Calculated properties

We ran PET-MAD-S 1.6 (machine-learned potential) on WGeSi (space group I4mm, #107) (+2.25% biaxial strain in the (100) plane) and found that its energy relative to the unstrained cell is 17.48 meV/atom and its mean in-plane stress, positive in tension is 8.618 GPa. When ordered Mg0.125Zn0.875O (space group Pm, #6) (+0.8% uniaxial strain along [010]) is calculated with rigid-ion Morse (force field), the energy relative to the unstrained cell is 0.231 meV/atom and the uniaxial stress, positive in tension is 0.790 GPa. We ran CHGNet 0.3.0 (machine-learned potential) on WPt (space group Pmma) (-3% biaxial strain in the (100) plane, other dimensions held) and found that its energy relative to the unstrained cell is 68.25 meV/atom and its mean in-plane stress, positive in tension is -25.02 GPa. When In2S3 (space group R-3m) (-1% uniaxial strain along [1-100]) is calculated with PET-OMat-S+D3(BJ) (machine-learned potential), the energy relative to the unstrained cell is 0.652 meV/atom and the uniaxial stress, positive in tension is -0.952 GPa. When BaAlGeH (space group P3m1, #156) (-1.5% uniaxial strain along [0001]) is calculated with CHGNet 0.3.0 (machine-learned potential), the energy relative to the unstrained cell is 0.478 meV/atom and the uniaxial stress, positive in tension is -0.452 GPa. When Ga4TeSeS2 (space group P3m1, #156) (+1.6% biaxial strain in the (0001) plane) is calculated with SevenNet-0+D3(BJ) (machine-learned potential), the energy relative to the unstrained cell is 2.725 meV/atom and the mean in-plane stress, positive in tension is 1.136 GPa. When TaNb2VO10 (space group Amm2, #38) (-1% biaxial strain in the (100) plane) is calculated with PBEsol, the energy relative to the unstrained cell is 2.565 meV/atom and the mean in-plane stress, positive in tension is -2.175 GPa. We ran PBE on AuCuSn8 (space group C222, #21) (-1.6% uniaxial strain along [010]) and found that its energy relative to the unstrained cell is 0.999 meV/atom and its uniaxial stress, positive in tension is -0.734 GPa. We ran PET-OMAD-S (machine-learned potential) on ordered ZnS0.5Se0.5 (space group P3m1, #156) (+1% biaxial strain in the (0001) plane) and found that its energy relative to the unstrained cell is 1.823 meV/atom and its mean in-plane stress, positive in tension is 1.372 GPa. When hexagonal Ge2Bi2Te5 (space group P-3m1, #164) (-1% biaxial strain in the (0001) plane) is calculated with LDA, the energy relative to the unstrained cell is 1.593 meV/atom and the mean in-plane stress, positive in tension is -0.863 GPa. When ordered MoS1.75Se0.25 (space group Cm, #8) (-0.8% biaxial strain in the (100) plane) is calculated with r2SCAN+D3(BJ), the energy relative to the unstrained cell is 2.272 meV/atom and the mean in-plane stress, positive in tension is -2.323 GPa. When Na6Cl5Br (space group Cmmm, #65) (-1.5% biaxial strain in the (010) plane, other dimensions held) is calculated with SevenNet-l3i5 (machine-learned potential), the energy relative to the unstrained cell is 2.015 meV/atom and the mean in-plane stress, positive in tension is -0.949 GPa. We ran MACE-MPA-0 (machine-learned potential) on Ti2Si3C5 (space group R3m, #160) (+1.5% biaxial strain in the (0001) plane) and found that its energy relative to the unstrained cell is 6.397 meV/atom and its mean in-plane stress, positive in tension is 5.693 GPa. We ran PET-MAD-S 1.6 (machine-learned potential) on AgZn (space group P4/mmm, #123) (+4.5% shear strain between [110] and [001]) and found that its energy relative to the unstrained cell is 5.970 meV/atom and its shear stress is 2.747 GPa. We ran SevenNet-0 (machine-learned potential) on a sheet of ZrSeTe (+1.5% biaxial strain in its plane) and found that its energy relative to the unstrained cell is 2.440 meV/atom and its mean in-plane stress, positive in tension is 0.573 N/m. We ran MACE-MPA-0 (machine-learned potential) on ordered ZnSe0.4Te0.6 (space group R3m, #160) (-3.6% biaxial strain in the (0001) plane) and found that its energy relative to the unstrained cell is 23.10 meV/atom and its mean in-plane stress, positive in tension is -3.906 GPa.